Sc₃Co₅B₂ (P4/mbm, no. 127) / r2SCAN / ωp: 2.49 eV / √⟨v_F²⟩: 2.95 ×10⁵ m/s / product of electrical resistivity ρ and carrier mean free path λ: 25.3 ×10⁻¹⁶ Ω m² / lowest plasma frequency ωp: 1.85 eV / largest principal plasma frequency: 3.43 eV / ρλ product along the best axis: 14.4 ×10⁻¹⁶ Ω m²
V₆O₇F₅ (Pm, no. 6) / r2SCAN+U / ωp: 0.89 eV / √⟨v_F²⟩: 1.10 ×10⁵ m/s / product of electrical resistivity ρ and carrier mean free path λ: 73.1 ×10⁻¹⁶ Ω m² / lowest plasma frequency ωp: 0.55 eV / largest principal plasma frequency: 1.33 eV / ρλ product along the best axis: 36.3 ×10⁻¹⁶ Ω m²
YFe₃Ge₂ (C2/m, no. 12) / r2SCAN / ωp: 3.21 eV / √⟨v_F²⟩: 4.17 ×10⁵ m/s / product of electrical resistivity ρ and carrier mean free path λ: 22.0 ×10⁻¹⁶ Ω m² / lowest plasma frequency ωp: 2.96 eV / largest principal plasma frequency: 3.43 eV / ρλ product along the best axis: 18.7 ×10⁻¹⁶ Ω m²
Tl₃MnO₆ (R3̄, no. 148) / r2SCAN / ωp: 1.91 eV / √⟨v_F²⟩: 3.28 ×10⁵ m/s / product of electrical resistivity ρ and carrier mean free path λ: 50.6 ×10⁻¹⁶ Ω m² / lowest plasma frequency ωp: 1.74 eV / largest principal plasma frequency: 1.99 eV / ρλ product along the best axis: 46.1 ×10⁻¹⁶ Ω m²
Y₆PTe₃Se₂ (C2/m, no. 12) / r2SCAN+rVV10 / ωp: 2.85 eV / √⟨v_F²⟩: 4.58 ×10⁵ m/s / product of electrical resistivity ρ and carrier mean free path λ: 29.1 ×10⁻¹⁶ Ω m² / lowest plasma frequency ωp: 1.86 eV / largest principal plasma frequency: 3.25 eV / ρλ product along the best axis: 22.7 ×10⁻¹⁶ Ω m²
Ti₂RhGa (Cmmm, no. 65) / r2SCAN / ωp: 4.46 eV / √⟨v_F²⟩: 4.27 ×10⁵ m/s / product of electrical resistivity ρ and carrier mean free path λ: 11.3 ×10⁻¹⁶ Ω m² / lowest plasma frequency ωp: 3.54 eV / largest principal plasma frequency: 5.23 eV / ρλ product along the best axis: 8.28 ×10⁻¹⁶ Ω m²
Pd₆CuAg₂ (Fmmm, no. 69) / r2SCAN / ωp: 5.71 eV / √⟨v_F²⟩: 5.25 ×10⁵ m/s / product of electrical resistivity ρ and carrier mean free path λ: 9.37 ×10⁻¹⁶ Ω m² / lowest plasma frequency ωp: 5.21 eV / largest principal plasma frequency: 6.04 eV / ρλ product along the best axis: 8.24 ×10⁻¹⁶ Ω m²
Ba₂PdUS₅ (Cmc2₁, no. 36) / r2SCAN+rVV10 / ωp: 1.94 eV / √⟨v_F²⟩: 2.86 ×10⁵ m/s / product of electrical resistivity ρ and carrier mean free path λ: 41.9 ×10⁻¹⁶ Ω m² / lowest plasma frequency ωp: 0.22 eV / largest principal plasma frequency: 3.23 eV / ρλ product along the best axis: 15.3 ×10⁻¹⁶ Ω m²
Ba₃Zn₂Ga₃ (C2/m, no. 12) / r2SCAN / ωp: 2.99 eV / √⟨v_F²⟩: 4.30 ×10⁵ m/s / product of electrical resistivity ρ and carrier mean free path λ: 26.1 ×10⁻¹⁶ Ω m² / lowest plasma frequency ωp: 1.93 eV / largest principal plasma frequency: 4.08 eV / ρλ product along the best axis: 15.8 ×10⁻¹⁶ Ω m²
Ba₂MgPd₂ (C2/m, no. 12) / r2SCAN / ωp: 2.47 eV / √⟨v_F²⟩: 3.72 ×10⁵ m/s / product of electrical resistivity ρ and carrier mean free path λ: 32.6 ×10⁻¹⁶ Ω m² / lowest plasma frequency ωp: 2.31 eV / largest principal plasma frequency: 2.61 eV / ρλ product along the best axis: 30.2 ×10⁻¹⁶ Ω m²
YMg₂Ga₂ (I4/mmm, no. 139) / r2SCAN / ωp: 4.30 eV / √⟨v_F²⟩: 6.85 ×10⁵ m/s / product of electrical resistivity ρ and carrier mean free path λ: 19.6 ×10⁻¹⁶ Ω m² / lowest plasma frequency ωp: 3.78 eV / largest principal plasma frequency: 4.54 eV / ρλ product along the best axis: 18.6 ×10⁻¹⁶ Ω m²
YRhB4 (Pbam) / r2SCAN / ωp: 2.76 eV / √⟨v_F²⟩: 3.76 ×10⁵ m/s / product of electrical resistivity ρ and carrier mean free path λ: 25.8 ×10⁻¹⁶ Ω m² / lowest plasma frequency ωp: 2.25 eV / largest principal plasma frequency: 3.00 eV / ρλ product along the best axis: 21.7 ×10⁻¹⁶ Ω m²